Crystal; Space group; Functional; Polycrystalline longitudinal sound velocity [km s⁻¹]; Transverse sound velocity v_t of the polycrystalline aggregate [km s⁻¹]; Debye characteristic temperature from elastic data [K]; experiment
Mg₄GeSe₂S₃; Cm, no. 8; PBEsol; 5.996; 3.541; 437.9; -
TaCu3; Pm-3m; EAM (force field); 4.558; 2.192; 316.4; -
InP (indium phosphide); P4₂/mnm, no. 136; r2SCAN; 4.600; 2.304; 256.1; "InP (F-43m): longitudinal speed of sound 5.16 km/s, Debye temperature 321 K; InP (zincblende, F-43m): transverse speed of sound 3.103 km/s (300 K, one of two shear modes)"
V5Si; Cmmm; PBEsol; 6.841; 3.196; 458.4; -
MgY₃N; Pm3̄m, no. 221; PET-OMAD-S (machine-learned potential); 5.600; 3.333; 390.9; -
CaNi₃ZnAl; P2/m, no. 10; PBEsol; 5.730; 3.170; 430.9; -
ZrSi (zirconium monosilicide); Fm3̄m, no. 225; PET-OMAD-S (machine-learned potential); 5.751; 2.809; 352.1; -
Al3BSb3As; Amm2; PBEsol; 5.093; 2.907; 330.6; -
GaBP₂; Cm, no. 8; PET-OMAD-S (machine-learned potential); 7.426; 4.385; 581.1; -
GeSi11; Pmm2; r2SCAN; 8.471; 5.128; 618.5; -
In4AlP3N2; Cm; PBEsol; 5.317; 2.800; 344.3; -
Al₄PAs₃; Pm, no. 6; PBEsol; 6.153; 3.410; 402.0; -
ScTiZr₆Cu₄; I4mm, no. 107; PBEsol; 5.123; 2.677; 339.4; -
Na₃SeO₄F; P4̄3m, no. 215; SevenNet-0 (machine-learned potential); 4.372; 2.095; 287.0; -
Y₂TeSeF₂; C2/m, no. 12; PBEsol; 4.372; 2.185; 260.0; -
Mn₈CN; Fm3̄m, no. 225; SevenNet-l3i5 (machine-learned potential); 5.637; 3.176; 473.9; -
MoWO₆; P1̄, no. 2; r2SCAN; 4.083; 2.661; 367.4; -
Cd₂GeSiAs₃P; P1, no. 1; PBEsol; 4.635; 2.512; 291.1; -
FrTl2NbSe3S; Cm; PBEsol; 2.133; 1.065; 111.4; -
Ti₂TaN₃; Immm, no. 71; PBEsol; 7.905; 4.550; 705.0; -
AlB₂PAs₂; Imm2, no. 44; PBEsol; 7.478; 4.515; 593.9; -
MgHgSn₂AsP₃; P1, no. 1; PBEsol; 4.319; 2.272; 256.7; -
Nb₄AsP₃; C2, no. 5; PBEsol; 7.033; 4.003; 526.5; -
TiCrMo; Imma, no. 74; PBEsol; 6.396; 3.071; 419.4; -